[hybrid DFT (HSE06)] silicon dangling bond with two Si neighbors and one O neighbor, near the interface of a HfO2/SiO2 bilayer on Si(001), 0.6 Å into the Si from interface 1, the upper (001) face of Si against SiO2, total charge 0, reaction: Si-H → bare Si + H on a nearby anion (remark: one path at one site in one model; this method missed its lab check): forward reaction barrier = 3.28 eV
[r2SCAN-D4//ωB97X-D3(BJ)] gas-phase dissociative electron attachment e⁻ + SnCl4(SMe2) → SnCl4⁻ + Me2S (remark: not checked against measurements): thermodynamic energy threshold E_thr at 0 K = -2.03 eV
[r2SCAN+rVV10] α-cristobalite SiO2(101) slab bearing 4.9 single silanols (≡Si-OH) per square nanometer of surface, gain peak (mostly the O-H stretch of weakly hydrogen-bonded OH bonded to Si) in the infrared difference spectrum (after less before, reacting groups only, field normal to the surface, 20 cm-1 line width) of the step O-HfCl3* + H2S → O-HfCl2(SH)* + HCl (earlier: HfCl4 binds at O-H and loses Cl as HCl), supercell cross-section 1.6 nm² (remark: not checked against measurements; the product may have lower forms): per-cell gain in infrared absorption intensity, given as that of one equally tall line = 220 km/mol
[PBEsol + Landauer transport] the (1 0 11)[010] symmetric tilt grain boundary in C11b WSi2 (remark: the same calculation in r2SCAN missed its lab check on pure metals' clean boundaries; sensitive to the cell, as the crystal has few channels): areal resistance = 8.82 fΩ m², mean electron reflectivity = 58.4 %, ballistic Landauer conductance per unit area = 0.06626 ×10¹⁵ S/m²
[RPBE] Σ61 (11 1 0)[001] symmetric tilt grain boundary in bcc W (remark: not checked against measurements): W_sep = 5.92 J m-2
[vdW-DF2] EtSH adsorbed on bare NiSi(010), in the setting Pnma, whose b is the shortest axis, 0.89 intact molecules per nm² (remark: the thin slab distorts; the surface is metastable, as it has a lower form; at best metastable, as a reacted form is lower in r2SCAN+rVV10): shortest S-Ni bond length between adsorbate and surface = 2.44 Å
[r2SCAN+rVV10] w-Al0.67Sc0.33N:(Si,C) with Si substituting 4.17% of cations and C substituting 4.17% of anions, fully relaxed, single Al30Sc16Si2C2N46 SQS, single domain: frozen-ion piezoelectric stress coefficient e33 = -0.51 C/m², e33 − e33^(0), with e33^(0) the clamped-ion term = 3.00 C/m², clamped-ion elastic constant C33 = 369 GPa
[DFT-LDA] polar o-HfO2 with 6.25% of the cations replaced by Al and 1.56% of the O sites left vacant as compensation, epitaxially strained to the (001) plane of the polar phase at 0% biaxial strain, in its own lowest-energy orientation, single Hf30Al2O63 SQS (remark: not checked against measurements): shortest lattice parameter of the pseudocubic cell = 4.959 Å, intermediate-length cell edge in the pseudocubic setting = 4.987 Å, maximum pseudocubic lattice parameter = 5.167 Å
[HSE06 on r2SCAN geometries] amorphous InGaZnO4 of low density (5.24 g/cm³), O atom (of a hydroxyl; neighbours Ga at 1.93 Å (which has 4 O), In at 2.36 Å (6 O), Zn at 2.44 Å (5 O); H at 0.967 Å; 0.97 Å from the defect) at interstitial H (charge +1; as a hydroxyl; nearest metals Ga at 2.5 Å, Zn at 2.7 Å, In at 2.9 Å, Ga at 3.0 Å and In at 3.0 Å) (remark: such values missed their lab check; a learned potential made the glass): NQCC C_Q for ¹⁷O = -6.74 MHz, η (EFG) = 0.30
[ωB97M-V//ωB97X-D3(BJ)] the gas-phase dissociation AlBr3(C2H4)⁻ → AlBr2(C2H4) + Br⁻ (remark: not checked against measurements): fragmentation energy at 0 K = 2.36 eV
[B2GP-PLYP-D3(BJ)//ωB97X-D3(BJ)] gas-phase dissociative electron attachment e⁻ + (CH2SiCl2)2 → C2H4Cl3Si2 (SMILES Cl[Si]1C[Si](Cl)(Cl)C1) + Cl⁻, parent molecule: 1,1,3,3-tetrachloro-1,3-disilacyclobutane (remark: not checked against measurements): thermodynamic energy threshold E_thr at 0 K = 1.19 eV
[harmonic transition-state theory on RPBE//rev-vdW-DF2] H2* + O* → OH* + H* on Ru(0001) predosed to 11.8 O per nm², cell cross-section 1.02 nm^2: 300 °C reverse rate constant per site at unit coverages, log10(k/s⁻¹) = -0.7
[B2GP-PLYP-D3(BJ)//ωB97X-D3(BJ)] gas-phase dissociation BH3(PMe3) → BH3 + PMe3 (remark: not checked against measurements): dissociation energy at 0 K = 1.61 eV
[r2SCAN+rVV10//rev-vdW-DF2] *CH3OH → *CH2OH + *H on the N/Ti-terminated TiN(100) facet (remark: the same calculation in rev-vdW-DF2 missed its lab check): E_a from the adsorbed reactant = 1.53 eV, transition-state level on the energy profile, with the gas-phase reactant as zero = 0.69 eV
[r2SCAN+rVV10//rev-vdW-DF2] the reaction Al(iPr-amd)I* → AlI* + iPr-amd* on Al/Co-terminated CoAl(110), iPr-amd: N,N'-diisopropylacetamidinate (remark: the same calculation in rev-vdW-DF2 missed its lab check; a bond is so stretched that an adsorbate may be little more than its pieces; the program warned about an electronic state; the barrier may be far too high, as the path may not begin at the reactant's lowest pose; the slab's lower magnetic state isn't used): E_a from the adsorbed reactant = 1.66 eV
[RPBE] F solute at the CSL-matched Rh(111)‖Ti(0001) interface, one solute per 1.00 nm² of interface, lattice-matched at 16:13 surface cells with a 13.9° twist, mismatch strain of 1.6% and 1.6% taken up by Ti (remark: the same calculation in r2SCAN missed its lab check; an idealized interface, with no sites tried inside the Ti; a lower structure may exist; the conductor would break within itself first): ΔW_sep per solute atom (Rice-Wang), solute on the Ti fracture surface, negative for embrittlement = -2.36 eV
[r2SCAN+rVV10] one Ne atom on free-standing monolayer 1T-HfS2 with one S vacancy in the upper face, at the saddle point for passage through the sheet: maximum displacement of the membrane atoms = 0.44 Å, energy cost of deforming the sheet = 1.18 eV, net spin magnetisation = 0.00 Bohr magnetons
[transition-state theory on optB88-vdW//r2SCAN+rVV10] amorphous MoO3 with 4.1 OH per nm² (a model of molybdenum's native oxide), reaction O-H* + HfCl4 → O-HfCl3* + HCl at a full inhibitor layer of butanethiol (bound by BuSH + OH* → C4H9S* + H2O; 4.1 per nm²), less one molecule per cell,, 1.46 nm² cell, gas at 10 Pa (remark: not checked against measurements; from a constrained structure, not a true saddle; one patch of a glass that a learned potential made; the products lie above the transition state; with estimated vibrations): k_B T² d ln k/dT for the reaction from the adsorbed state at 250 °C = 0.51 eV, common logarithm of the forward reaction rate coefficient (per second, from the adsorbed state) at 250 °C = 8.2, base-10 logarithm of the reactive sticking coefficient, 250 °C = 0.0
[r2SCAN-D4/SMD//B3LYP-D4 with 12 explicit outer waters] ionization of [CrF3(H2O)3] in water to its conjugate base [CrF3(OH)(H2O)2]⁻ and H⁺ (remark: the same calculation in ωB97M-V/SMD missed its lab check; the method's mean absolute error on like measurements is 2.6 log units): pK_a at 25 °C = 4.2
[ωB97M(2)//ωB97M-V] gas-phase reaction ZrEt4 → ZrHEt3 + C2H4 (remark: not checked against measurements; the saddle lies below the separated products): ΔH‡_298K for a single step = 89.6 kJ/mol
[rev-vdW-DF2] reaction TiI* → Ti* + I* on Si-terminated TiSi(210) (axes b < c < a): length of the breaking Ti-I bond in the transition state = 5.02 Å, abs(ν_imag) at the TS, rigid slab = 20 cm⁻¹, total net Bader charge of the adsorbed species in the TS geometry = 0.19 e, ZPE difference between transition state and initial state = -0.01 eV
[a collision-limit estimate on ωB97M(2)//PBE0-D3(BJ)] gas-phase reaction Hf(MeCp)(OEt)3 → Hf(MeCp)(OEt)2 + OEt (remark: not checked against measurements): log10 k_∞ (s⁻¹), upper bound, 200 °C = -31.7, log10 k_∞ (s⁻¹), upper bound, 300 °C = -22.5, log10 k_∞ (s⁻¹), upper bound, 400 °C = -16.2
[ωB97M-V//ωB97X-D3(BJ)] gas-phase dissociation SiCl(NMe2)2⁻ → SiCl(NMe2)⁻ + NMe2 (remark: not checked against measurements): fragmentation energy at 0 K = 3.40 eV
[DFT (r2SCAN)] amorphous indium-zinc oxide (1:1 In:Zn), O atom (bonded to 2 In and 2 Zn; 3.19 Å from the defect) at an O vacancy (charge 0; the missing O was bonded to 2 In and 3 Zn; nearest metals Zn at 1.7 Å, In at 2.0 Å, Zn at 2.2 Å, Zn at 2.6 Å and In at 2.6 Å) (remark: such values missed their lab check; a learned potential made the glass): NQCC C_Q for ¹⁷O = -2.35 MHz, η (EFG) = 0.41